Calculated properties

Calculations on the reaction HBr* → Br* + H* on Mo(110) precovered with 6.2 Br per nm² (1.12 nm² cell) with harmonic transition-state theory on RPBE//rev-vdW-DF2 (remark: the saddle is mainly another motion than the bond's breaking) yield a log10 of the backward rate constant in s⁻¹ (300 °C, per site at unit coverages) of -4.2.

Calculations on the step TiHF3* + H* → TiF3* + H2* on the Al-terminated γ-TiAl(110) surface with harmonic transition-state theory on RPBE//rev-vdW-DF2 (remark: may include the slab's own magnetism; the saddle is only one stage's, and another may be higher; DFT didn't follow the whole path) yield a log10 of the backward rate constant in s⁻¹ (300 °C, per site at unit coverages) of 6.9.

With harmonic transition-state theory on r2SCAN+rVV10//rev-vdW-DF2, we obtain for the Si3H8* + F* -> SiH3SiH2SiH2* + HF* step on the Si-terminated Mo3Si(110) slab (remark: the same calculation in rev-vdW-DF2 missed its lab check on barriers; an adsorbate has partly split) a log10 of the backward rate constant in s⁻¹ (300 °C, per site at unit coverages) of 5.4.

With harmonic transition-state theory on RPBE//rev-vdW-DF2, we obtain for MoBr2(ads) → MoBr(ads) + Br(ads) on MoSi2(112) (tetragonal, Si termination, O precoverage 12.1 nm⁻²) (periodic surface cell of 1.24 square nanometres) (remark: the surface itself rearranges; the layer rearranges into a higher form than its reference, and a lower one may exist; the layer has a lower arrangement that the search missed; the saddle has no imaginary mode on a rigid slab; may include a further rebuilding of the surface; the products may have a lower form, or attract) a log10 of the backward rate constant in s⁻¹ (300 °C, per site at unit coverages) of 1.5.

Calculations on dissociation of adsorbed SiHOCH3 into SiOCH3* and H* on Si-terminated NbSi2(10-12) with harmonic transition-state theory on rev-vdW-DF2 (remark: this method missed its lab check on barriers) yield a log10 of the backward rate constant in s⁻¹ (300 °C, per site at unit coverages) of 9.4.

Calculations on the elementary step SiI3CH3* → SiI2CH3* + I* on the Si-terminated (011) surface of PtSi (axes b < a < c) with harmonic transition-state theory on RPBE//rev-vdW-DF2 yield a log10 of the backward rate constant in s⁻¹ (300 °C, per site at unit coverages) of -3.3 and a log10 of the reaction probability per collision from the gas (300 °C) of -10.2.

With harmonic transition-state theory on r2SCAN+rVV10//rev-vdW-DF2, we obtain for WO2Cl(ads) → WO2(ads) + Cl(ads) on Si-terminated tetragonal WSi2(112) (remark: the same calculation in rev-vdW-DF2 missed its lab check on barriers; the surface itself rearranges; the saddle has no imaginary mode on a rigid slab) a log10 of the backward rate constant in s⁻¹ (300 °C, per site at unit coverages) of 7.6.

With harmonic transition-state theory on RPBE//rev-vdW-DF2, we obtain for the reaction N(CH3)2* + N2H4* → HN(CH3)2* + NH2NH* on Mo/N-terminated β-Mo2N(001) a log10 of the backward rate constant in s⁻¹ (300 °C, per site at unit coverages) of 7.5.

Calculations on dissociation of H from adsorbed SiH2OC(CH3)(CHC(CH3)(O)), leaving SiHOC(CH3)(CHC(CH3)(O))* with H* also adsorbed, at Ru(10-11) with harmonic transition-state theory on optB88-vdW//rev-vdW-DF2 (remark: the same calculation in rev-vdW-DF2 missed its lab check on barriers; no saddle, as the path falls straight to the products; a reactant or product has no intact minimum; further bonds break past the saddle) yield a log10 of the backward rate constant in s⁻¹ (300 °C, per site at unit coverages) of 12.9.

With harmonic transition-state theory on RPBE//rev-vdW-DF2, we obtain for the step Al(Me-amd)I2_ads → Al(Me-amd)I_ads + I_ads over Al/Co-terminated CoAl(110) (Me-amd: N,N'-dimethylacetamidinate) (remark: a bond is so stretched that an adsorbate may be little more than its pieces) a log10 of the backward rate constant in s⁻¹ (300 °C, per site at unit coverages) of 7.4.

Calculations on the reaction AlH3(N(CH3)3)* → AlH3* + N(CH3)3* on Ir(111) with harmonic transition-state theory on rev-vdW-DF2 (remark: this method missed its lab check on barriers; a bond is so stretched that an adsorbate may be little more than its pieces; it probably has a faster way to split; only an estimate, as no saddle converged) yield a log10 of the backward rate constant in s⁻¹ (300 °C, per site at unit coverages) of 1.5.

Calculations on the reaction Al(CH3CH(CH2)CH3)2(hfac)* → Al(CH3CH(CH2)CH3)2* + hfac* on Al-terminated θ-CuAl2(001) (hfac: hexafluoroacetylacetonate) with harmonic transition-state theory on r2SCAN+rVV10//rev-vdW-DF2 (remark: the same calculation in rev-vdW-DF2 missed its lab check on barriers; the surface itself rearranges; DFT didn't follow the whole path) yield a log10 of the backward rate constant in s⁻¹ (300 °C, per site at unit coverages) of 7.4.